ordered ZnTe₀.₂₅S₀.₇₅ (Pmn2₁, No. 31) / DD-r²SCANH with spin-orbit coupling / DD-r²SCANH direct–fundamental gap difference Eg,dir − Eg: 0.00 eV
Hf₂Sr₃O₇ (Ccce, No. 68) / DD-r²SCANH with spin-orbit coupling / DD-r²SCANH direct–fundamental gap difference Eg,dir − Eg: 0.00 eV
W₂InRbO₈ (P-3m1, No. 164) / DD-r²SCANH with spin-orbit coupling / DD-r²SCANH direct–fundamental gap difference Eg,dir − Eg: 0.03 eV
ZrMgO₃ (R3c, No. 161) / DD-r²SCANH with spin-orbit coupling / DD-r²SCANH direct–fundamental gap difference Eg,dir − Eg: 0.00 eV
Al₄SiO₇ (Pmn2₁, No. 31) / DD-r²SCANH / DD-r²SCANH direct–fundamental gap difference Eg,dir − Eg: 0.32 eV
weberite Ca₂Sb₂O₇ / DD-r²SCANH with spin-orbit coupling / DD-r²SCANH direct–fundamental gap difference Eg,dir − Eg: 0.31 eV
ZrCaGe₂O₇ (C2, No. 5) / DD-r²SCANH with spin-orbit coupling / DD-r²SCANH direct–fundamental gap difference Eg,dir − Eg: 0.00 eV
Al₆Sr₄O₁₂Te (I-43m, No. 217) / DD-r²SCANH with spin-orbit coupling / DD-r²SCANH direct–fundamental gap difference Eg,dir − Eg: 0.00 eV
Ga2GeTe (I-42d) / DD-r²SCANH with spin-orbit coupling / DD-r²SCANH direct–fundamental gap difference Eg,dir − Eg: 0.00 eV
NbGaSr₂O₆ (I4/m, No. 87) / DD-r²SCANH with spin-orbit coupling / DD-r²SCANH direct–fundamental gap difference Eg,dir − Eg: 0.00 eV
chalcopyrite AlLiTe₂ / DD-r²SCANH with spin-orbit coupling / DD-r²SCANH direct–fundamental gap difference Eg,dir − Eg: 0.00 eV
Al₂Zn₂S₅ (C2, No. 5) / DD-r²SCANH with spin-orbit coupling / DD-r²SCANH direct–fundamental gap difference Eg,dir − Eg: 0.10 eV
CdInAsS (R3m) / DD-r²SCANH with spin-orbit coupling / DD-r²SCANH direct–fundamental gap difference Eg,dir − Eg: 0.00 eV
Mg6SiO8 (Fm-3m) / DD-r²SCANH / DD-r²SCANH direct–fundamental gap difference Eg,dir − Eg: 0.02 eV
Nb₃Li₃TeO₁₂ (R3, No. 146) / DD-r²SCANH with spin-orbit coupling / DD-r²SCANH direct–fundamental gap difference Eg,dir − Eg: 0.10 eV
CdBaAsF (P4/nmm, No. 129) / DD-r²SCANH with spin-orbit coupling / DD-r²SCANH direct–fundamental gap difference Eg,dir − Eg: 0.00 eV